Calculated properties

We ran HSE06 on r2SCAN geometries on an O atom (bonded to 1 In and 3 Zn at 1.91 to 2.22 Å) in amorphous ternary oxide containing indium and zinc in a mole ratio of 1 to 2 (defect-free quenched configuration #5) (remark: such values missed their lab check; a learned potential made the glass) and found that its electric quadrupole coupling constant C_Q of the O-17 nucleus is 2.09 MHz.
We ran PBEsol on HSE06 geometries on a nitrogen–lithium defect pair (NO–LiMg) in rock salt magnesium oxide (charge +3, spin 1/2, about Cs symmetry, nucleus: Mg with 6 O at 2.03 to 2.38 Å, 3.3 Å from the atom with the most spin, mean of 2 alike) and found that its ²⁵Mg nuclear quadrupole coupling constant is 7.21 MHz and its N↑ − N↓ in the atom's Voronoi cell is 0.003 electrons.
We ran B3LYP-D4/C-PCM on the intermediate in the aqueous oxidation of the Si-H bond of SiH2(SiH3)-H (a cluster model of silicon) by H2O2 with NH3 (3 further explicit waters, etchant at 1 mol/L, its parts already together, multistep oxidation; at this point: adduct) and found that its Si–H(leaving group) distance is 1.498 angstrom, its d(Si–O) of the new bond is 2.000 angstrom and its angle between the newly formed bond and the leaving-group bond is 80 °.
When the recoil ejection of OSiCl3 from the surface of α-quartz SiO<sub>2</sub>(0001) bearing 9.7 geminal silanols/nm² in which 9.7 OH/nm² were exchanged for Cl (entire OSiCl<sub>3</sub> fragment knocked perpendicularly away from the surface, initially held by 1 O–Si bond with its O atom 2.95 Å lower than the highest atom, lateral cell area 1.44 nm², 0 K) is calculated with PBEsol on r2SCAN geometries (remark: not checked against measurements), the energy required to fully detach neutral OSiCl<sub>3</sub> without re-optimisation of either fragment is 5.64 eV.
When the gas-phase reaction Hf(CH3O)3Cp + Si(OH)3(Si(OH)3) → Hf(Si(OH)3)(CH3O)2Cp + Si(OH)3(OCH3) (second reactant: a molecular model of an oxygen vacancy, which is an Si-Si bond; surface modeled: silica) is calculated with ωB97X-D3(BJ), the entropy change of the reaction at 298 K and 1 bar is 6.2 J/(mol K) and the ZPE correction to ΔH<sub>rxn</sub> is 2.5 kJ/mol.
We ran LC-ωPBE-D3(BJ)/SMD//B3LYP-D4 on H<sub>3</sub>PO<sub>4</sub>-induced splitting of Ga(OH)<sub>2</sub>(H<sub>2</sub>O)-PH<sub>2</sub> (GaP model cluster) at its Ga–P bond under aqueous conditions (no extra explicit H2O, [etchant] = 1 M, pathway where the new group coordinates to the metal first) (remark: this method missed its lab check; no saddle was found, so a constrained structure stands in for it; in ωB97M-V/SMD it lies below a neighboring minimum, so is no barrier from that side; includes the metal's uptake of water; the metal may hold too few waters) and found that its TS3 free energy vs. free reactants (Ga-P bond rupture, 25 °C) is -29.5 kJ/mol.
When a C atom (bonded to 3 H and Si; C-Si 1.85 Å) of intact adsorbed SiMe2Cl2 on hydroxylated (-111) face of monoclinic-phase HfO<sub>2</sub> bearing 2.3 terminal and 2.3 bridging OH groups per square nanometer (θ = 0.76 nm⁻²) is calculated with HSE06 ΔSCF on r2SCAN+rVV10 geometries (remark: its lab check passed, but had no case like this; partly dissociated, with a bond stretched by over 18%; at best metastable, as a reacted form is lower), the C 1s BE (vs. E<sub>vac</sub> of the adsorbate-free surface, one-point calibration to experiment) is 289.34 eV.
When a Hf atom (bonded to 7 O at 1.99 to 2.50 Å; 2.9 Å from the defect's centre; 1.0 Å into the amorphous HfO2 from the interface) at interstitial H (charge +1; 0.6 Å into the amorphous HfO2 from the interface) in a stack of amorphous HfO2 on amorphous Al2O3 is calculated with HSE06 ΔSCF (remark: atoms' shifts narrowly missed their lab check; one small model of the interface; includes a wider rearrangement of the stack; the frozen core made Hf's shifts 21% too large in test molecules), the Hf 4f core-electron binding energy shift (ΔCEBE), zeroed at the interior average of the amorphous HfO<sub>2</sub> film without the defect is 0.68 eV.
We ran HSE06 on r2SCAN geometries on an In atom (bonded to 5 O at 2.06 to 2.20 Å) in amorphous ternary oxide containing indium and gallium in a mole ratio of 1 to 1 (defect-free quenched configuration #7) (remark: such values missed their lab check, which had only other elements; a learned potential made the glass) and found that its ¹¹⁵In NMR quadrupolar coupling parameter C_Q is 266 MHz.
When F diffusion along the Σ17 (530)[001] symmetric tilt grain boundary in bcc W is calculated with DFT-r2SCAN (remark: this method missed its lab check), the segregation energy from the W lattice interior, most stable bulk site as reference (negative = stable segregation) is -3.09 eV.
We ran CCSD(T)//ωB97X-D3(BJ) on the homogeneous gas-phase protolytic reaction between NiCl<sub>2</sub> and PH<sub>3</sub> producing Ni(PH<sub>2</sub>)Cl and HCl (remark: the same calculation in ωB97M-V missed its lab check on activation energies; the saddle lies below the separated products; its basis overbinds saddles with such heavy atoms, so the barrier is probably too low) and found that its transition-state enthalpy relative to the separated reactants at 298 K for the triplet pathway is 83.1 kJ/mol.
When a C atom (in C3H9Si; bonded to 3 H and Si) of reacted SiMe3Cl (split into C3H9Si (on Ta) and Cl (on Ta)) on bare (110)-oriented tantalum surface (θ = 0.81 nm⁻²) is calculated with PBEsol ΔSCF on r2SCAN+rVV10 geometries (remark: not checked against measurements; other products may be lower), the BE(C 1s) + Φ(adsorbate-free surface) − BE(C 1s, C bonded to 3 H and Si in SiMe3Cl gas) is -1.44 eV.